Simulation summary

* Zn4Ta2O9 (P-3c1): DFT (r2SCAN) modulus of rigidity (G) 57 GPa, elastic modulus 155 GPa
* cadmium germanium nitride (CdGeN2) (Pna2_1): DFT (r2SCAN) modulus of rigidity (G) 75.6 GPa, elastic modulus 196 GPa
* In2O3 (Pbcn): DFT (r2SCAN) modulus of rigidity (G) 75 GPa, elastic modulus 198 GPa [experiment: In2O3 (phase not stated): Young's modulus = 160.03 GPa (film, 298 K, crystallised by plasma bombardment at -800 V bias, on glass, 30 nm indentation depth, nanoindentation)]
* LiSr(CN2)(OCN) (Cmcm): DFT (r2SCAN) modulus of rigidity (G) 11 GPa, elastic modulus 31 GPa
* Ru4OsGa5Al5 (I4): DFT (r2SCAN) modulus of rigidity (G) 131 GPa, elastic modulus 318 GPa
* CdZnBr4 (I41cd): r2SCAN+rVV10 modulus of rigidity (G) 7 GPa, elastic modulus 17 GPa
* Cs8AuTl6In5 (R-3c): r2SCAN+rVV10 modulus of rigidity (G) 8 GPa, elastic modulus 20 GPa
* MgW6O12 (R-3): DFT (r2SCAN) modulus of rigidity (G) 86 GPa, elastic modulus 211 GPa
* Nb6N7 (R-3): DFT-PBEsol modulus of rigidity (G) 163 GPa, elastic modulus 412 GPa
* BaNbF7 (P21/m): r2SCAN+rVV10 modulus of rigidity (G) 22 GPa, elastic modulus 57 GPa
* MgGe2F6 (Pmn2_1): r2SCAN+rVV10 modulus of rigidity (G) 23 GPa, elastic modulus 55 GPa
* FeNbO4 (C2/m): r2SCAN+U modulus of rigidity (G) 61 GPa, elastic modulus 165 GPa
* Ac4IrCSeI (Pm): DFT (r2SCAN) modulus of rigidity (G) 21 GPa, elastic modulus 55 GPa
* Cu3ZnGa3 (R-3m): DFT (r2SCAN) modulus of rigidity (G) 29 GPa, elastic modulus 80 GPa
* Pb3Se2S (P6_3/mmc): r2SCAN+rVV10 modulus of rigidity (G) 27 GPa, elastic modulus 71 GPa
* ScV2MoC3H (R3m): DFT (r2SCAN) modulus of rigidity (G) 98 GPa, elastic modulus 259 GPa
* SiO2 (C2/m): DFT (r2SCAN) modulus of rigidity (G) 19 GPa, elastic modulus 50 GPa [experiment: SiO2 (amorphous): Young's modulus = 72.4 GPa (fiber); SiO2 (amorphous, fused quartz): shear modulus = 31 GPa (293 K)]
* α-LaS2 (P21/c): r2SCAN+rVV10 modulus of rigidity (G) 41 GPa, elastic modulus 105 GPa
* wolframite-type manganese(II) molybdate: DFT (r2SCAN) modulus of rigidity (G) 49 GPa, elastic modulus 131 GPa
* Ca4DyO5 (P6_3/mmc): DFT (r2SCAN) modulus of rigidity (G) 85 GPa, elastic modulus 206 GPa
* Pd6ZnBi (P4/mmm): DFT (r2SCAN) modulus of rigidity (G) 39 GPa, elastic modulus 109 GPa
* YSiHBrF3 (P2/m): DFT (r2SCAN) modulus of rigidity (G) 9 GPa, elastic modulus 23 GPa
* Ca3Ta2Nb4O12 (Pmm2): DFT-PBEsol modulus of rigidity (G) 88 GPa, elastic modulus 226 GPa
* MoGaSi (Fdd2): DFT (r2SCAN) modulus of rigidity (G) 118 GPa, elastic modulus 293 GPa
* Ba3PdO4 (Pnma): r2SCAN+rVV10 modulus of rigidity (G) 25 GPa, elastic modulus 68 GPa
* KLaP2Se6 (P21/c): r2SCAN+rVV10 modulus of rigidity (G) 13 GPa, elastic modulus 33 GPa
* CuPdCl4 (Pbam): r2SCAN+rVV10 modulus of rigidity (G) 9 GPa, elastic modulus 25 GPa
* CuGaSb2 (Pca2_1): r2SCAN+rVV10 modulus of rigidity (G) 34 GPa, elastic modulus 86 GPa
* MoTc2Si (P4/mmm): DFT-PBEsol modulus of rigidity (G) 92 GPa, elastic modulus 249 GPa
* Mg3Zn3Mn2Mo7ON14 (P3m1): DFT (r2SCAN) modulus of rigidity (G) 138 GPa, elastic modulus 353 GPa
* ZnIn4ON4 (Cmc2_1): r2SCAN+rVV10 modulus of rigidity (G) 51 GPa, elastic modulus 136 GPa
* Ca2PbGeTe4 (Cm): r2SCAN+rVV10 modulus of rigidity (G) 21 GPa, elastic modulus 54 GPa